DFT results

- monoclinic K2CaZnSTe2 in Cm: PBEsol bulk modulus K 20 GPa
- MgSc3Pt2 in P4/mmm: HSE06 bulk modulus K 90 GPa
- rhombohedral InGa6P5As2 in R3m: GFN1-xTB (tight binding) bulk modulus K 66 GPa
- tetragonal TaNbSi2As2 in P4mm: PET-OMat-S (machine-learned potential) bulk modulus K 158 GPa
- tetragonal cesium potassium mercury selenide (CsKHgSe2) in I-4m2: PBEsol bulk modulus K 17 GPa
- TaCo2B2 in I4/mmm: PBEsol bulk modulus K 317 GPa
- rhombohedral cadmium indium tin oxide (CdIn2SnO6) in R-3: PET-OMAD-S (machine-learned potential) bulk modulus K 133 GPa
- trigonal magnesium cadmium zinc oxide (Mg2CdZn3O6) in P3m1: PBEsol bulk modulus K 168 GPa
- tetragonal La2SbSe in P4/mmm: LDA bulk modulus K 71 GPa
- rhombohedral yttrium scandium gallium nitride (YSc3GaN5) in R3m: PET-OMat-S (machine-learned potential) bulk modulus K 181 GPa
- CaIrCuSi2 in I-4m2: PBEsol bulk modulus K 126 GPa
- CaScCu2Ga2 in P-3m1: PBEsol bulk modulus K 72 GPa
- Cs2MgPbSe2S2 in C2: PBEsol bulk modulus K 21 GPa
- monoclinic Ca2N2S in C2/c: HSE06 bulk modulus K 55 GPa
- hexagonal rubidium cadmium phosphide (RbCdP) in P-6m2: PET-OMat-S (machine-learned potential) bulk modulus K 27 GPa
- tetragonal barium palladium gallium silicide (BaPdGaSi2) in I4mm: HSE06 bulk modulus K 74 GPa